First-principles data

Task: estimate the DFT-r2SCAN result for UPtGe [I4_1md, #109] (remark: the crystal is unstable).
Answer: energy release (−ΔE) for reaction with water ice 2.34 eV per molecule

Q: What does DFT-r2SCAN give for U3PN4 [R-3m, #166]?
A: The energy release (−ΔE) for reaction with water ice is 1.22 eV per molecule.

Q: What does DFT-r2SCAN give for FeU2N2 [I4/mmm, #139] (remark: the crystal is unstable)?
A: The energy release (−ΔE) for reaction with water ice is 3.48 eV per molecule.

Task: estimate the DFT-r2SCAN result for UNiGa [P-62m, #189].
Answer: energy release (−ΔE) for reaction with water ice 3.17 eV per molecule